Computed values

| formula | system | theory | remark | result |
|---|---|---|---|---|
| reaction AlCl3* → AlCl2* + Cl* on Al-terminated γ-TiAl(110) precovered with 8.8 CH3 per nm² | periodic surface cell of 1.37 square nanometres | harmonic transition-state theory on r2SCAN+rVV10//rev-vdW-DF2 | the same calculation in rev-vdW-DF2 missed its lab check on clean surfaces' barriers; the layer has a lower arrangement that the search missed; the surface itself rearranges; counts from the reactant's rearranged layer; the search may have missed a lower arrangement of the layer; may include a further rebuilding of the surface; the layer is metastable; any barrier to entering the layer is left out; no saddle, and the path may rise further; the slab's lower magnetic state isn't used; may be too fast, as any rise to the separated fragments isn't counted | common logarithm of the reaction probability per surface collision from the gas phase at 300 °C, layer blocking not included 0.0 |
| W substituting for Al at the Σ3 (111)[1-10] symmetric tilt grain boundary in CsCl-type RuAl | 6.49 solute atoms per nm² | r2SCAN + Landauer transport | this method missed its lab check on pure metals' clean boundaries; the solute hardly binds there; the solute's site lies off the boundary plane; may not be converged | additional specific resistance due to the solute 1.3 fΩ m²; resistance-area product 2.80 fΩ m²; average probability of electron reflection 79.5 %; specific Landauer conductance (per unit area) 0.2838 ×10¹⁵ S/m² |
| a-InGaZnO (In:Ga:Zn = 3:2:1) | In atom (bonded to 5 O; to 4 O without the defect; 3.50 Å from the defect) at interstitial H (charge -1; as H on metal; nearest metals In at 1.8 Å, Zn at 2.1 Å, Ga at 2.7 Å, Zn at 3.1 Å and Ga at 3.5 Å) | r2SCAN | such values missed their lab check, which had only other elements; a learned potential made the glass; usually not the lowest form at this charge | C_Q (e²qQ/h) of ¹¹⁵In -377 MHz; EFG tensor asymmetry 0.33 |
| gaseous VEt3(OH)⁺ | singlet, cation of: triethyl(hydroxo)vanadium | ωB97X-D3(BJ) | - | center-to-ligand d_min(V–C) 1.947 Å; longest V(center)–C(ligand) distance 1.966 Å; interatomic distance d(V-O) 1.683 Å; min ∠C-V-C 113 degrees; largest C–V–C bond angle 115 degrees; smallest C–V–O valence angle 104 degrees |